α-cristobalite SiO₂(101) with 4.9 Q³ silanols/nm², Cl atom (in Cl3H2HfO3Si; bonded to Hf; one of 3 alike) of the adsorbed product of the step Si-O-H* + HfCl4 → Si-O-HfCl3* + HCl (earlier: SiCl4 binds at O-H and loses Cl as HCl, then H2O replaces the grafted group's Cl with OH, releasing HCl (three times)), coverage 0.61 per nm² by r2SCAN ΔSCF on r2SCAN+rVV10 geometries (remark: its lab check passed, but had no case like this; the product may have lower forms) => Cl 2p3/2 core ionization energy (relative to the vacuum level of the surface with no adsorbate, calibrated using one experimental peak) 204.54 eV
fourth transition state in the aqueous cleavage of the Ge-O bond of GeF3-OSiH3 (a cluster model of SiGe's oxide) by OH⁻, 3 further explicit waters, etchant at 1 mol/L, associative path; at this point: Ge-O breaks by ωB97M-V/SMD//B3LYP-D4 => Wiberg index of the scissile Ge–O bond to the leaving group 0.06, central Ge atomic charge (IAO) 1.83 e, IAO charge on the leaving O -0.92 e
boron arsenide in F4̄3m, #216, intrinsic-type stacking fault on the (111) plane, under 2% tensile biaxial strain in the plane by HSE06 on r2SCAN geometries => −eΔφ across the fault, going toward the cation face (φ = electrostatic potential) -0.080 eV
GaEt3 adsorbed on bare amorphous InGaZnO4, coverage 0.86 per nm², intact by rev-vdW-DF2//r2SCAN+rVV10 (remark: not checked against measurements; partly dissociated, with a bond stretched by over 18%; one small patch, and a learned potential made the glass; at best metastable, as a reacted form is lower in r2SCAN+rVV10) => energy of adsorption, negative when adsorption is favorable -1.56 eV
CoAl in Pm-3m, slip by 1/2[1-11] on (110), under 2% tensile biaxial strain in the plane by PBEsol on r2SCAN geometries (remark: not checked against measurements) => unstable stacking fault energy γ_usf with relaxation only normal to the slip plane 1418 mJ/m², generalized stacking fault energy (GSFE) at the end of the slip path, relaxed only normal to the fault plane 1372 mJ/m²
ZrCp2Cl2 adsorbed on bare Cu(111), coverage 1.14 per nm², intact by vdW-DF2 (remark: the same calculation in r2SCAN+rVV10 missed its lab check) => energy of adsorption, negative when adsorption is favorable -0.59 eV
amorphous indium gallium zinc oxide with an atomic ratio of In:Ga:Zn = 1:3:6, O atom (bonded to 1 Ga and 3 Zn at 1.87 to 2.03 Å), defect-free, quenched sample 2 by HSE06 on r2SCAN geometries (remark: such values missed their lab check; a learned potential made the glass; the sign means little, as η is near 1) => electric quadrupole coupling constant C_Q of the O-17 nucleus -1.49 MHz
Mo(110), with half a layer of O in threefold hollows (2×1), reaction WF6 → WF5* + F* (dissociative adsorption), 1.12 nm² cell by r2SCAN+rVV10 (remark: a structure isn't fully relaxed) => R(W-F) in the transition-state geometry, bond broken 2.74 Å, lower bound on the TS imaginary frequency 22 1/cm
isolated neutral Be–O atom pair, lowest electronic state found, relative to the separate atoms by scalar-relativistic ωB97M-V (remark: not checked against measurements) => V(r = 0.6 Å) 62.70 eV, V(r = 0.7 Å) 35.49 eV, V(r = 0.8 Å) 17.52 eV, V(r = 0.9 Å) 6.641 eV, V(r = 1 Å) 0.500 eV, V(r = 1.1 Å) -2.729 eV
sphalerite (zinc(II) sulfide), H interstitial adjacent to Cl on the S site, in its lowest form at each charge by DD-r2SCAN (remark: not checked against measurements) => lowest eigenvalue of the elastic dipole tensor in charge state 0 (positive for lattice expansion) -0.1 eV, intermediate eigenvalue of the elastic dipole tensor in charge state 0 (positive for lattice expansion) 6.5 eV, largest eigenvalue of the defect force-dipole tensor at charge 0 (positive when the defect expands the lattice) 6.5 eV
gas-phase abstraction from MoO₂Cl₂ by atomic hydrogen to form MoO₂Cl and HCl by CCSD(T)//ωB97X-D3(BJ) (remark: the same calculation in ωB97M-V missed its lab check on activation energies; a lower saddle may exist; its basis overbinds saddles with such heavy atoms, so the barrier is probably too low) => enthalpy of the doublet transition state relative to the separated reactants at 298 K 9.9 kJ/mol
reaction [Hf(OH)₂(H₂O)₆]²⁺ + NH₂OH ⇌ [Hf(NH₂O)(OH)(H₂O)₅]²⁺ + 2 H₂O in aqueous solution, ligand, in any protonation state: hydroxylamine by r2SCAN-D4/SMD//B3LYP-D4 with 12 explicit outer waters (remark: not checked against measurements, and ωB97M-V/SMD's mean absolute error on binding constants is 1.8 log units) => log_10 K (25 °C) 5.2
4H-silicon carbide in P6₃mc, #186, Ni on the Si site, 4H polytype, charge -1, spin 3/2, on the hexagonal site of Si, about C3v symmetry, nucleus: Ni with 4 C at 1.97 to 1.99 Å, part of the defect and with the most spin by DD-PBE0 on HSE06 geometries (remark: not checked against measurements) => ⁶¹Ni quadrupole coupling constant 1.23 MHz
aqueous cleavage of the Al-O bond of Al(OH)2(H2O)-OAl(OH)2(H2O) (a cluster model of Al2O3) by oxalic acid, 3 further explicit waters, etchant at 1 mol/L, a path on which the metal first binds the new group by ωB97M-V/SMD//B3LYP-D4 (remark: this method missed its lab check; the metal has fewer neighbors than in many solids, so may react far more easily than its film; the metal may hold too few waters; ωB97M-V's barriers on metals are below measured ones; forms with a further bridge, which can be much lower, were left out) => Gibbs free energy of activation ΔG‡ at 25 °C for the greatest climb from the reactants or any previously reached minimum 78.7 kJ/mol, log10(k_Eyring/s⁻¹) per bond at 25 °C with 1 mol/L etchant -1.0
silicon-doped P6₃mc GaN with 1.39% substitution on the gallium sublattice (6.1×10²⁰ dopant atoms/cm³), periodic array of neutral dopants, at the undoped r2SCAN lattice, no spin-orbit coupling by TASK on r2SCAN geometries (remark: not checked against measurements) => EF − E_CBM 0.939 eV
amorphous HfO₂ surface with an OH density of 6.7 nm⁻², MoO2Br2 adsorbed, 1.19 nm² cell by transition-state theory on ωB97M-V//r2SCAN+rVV10 (remark: not checked against measurements; one patch of a glass that a learned potential made) => Arrhenius Ea for molecular desorption at 250 °C 1.93 eV, log10 of the rate coefficient for molecular desorption in s⁻¹ at 150 °C -4.6, log10 of the rate coefficient for molecular desorption in s⁻¹ at 250 °C -0.2, log10 of the rate coefficient for molecular desorption in s⁻¹ at 350 °C 2.7, log10 of the rate coefficient for molecular desorption in s⁻¹ at 450 °C 4.9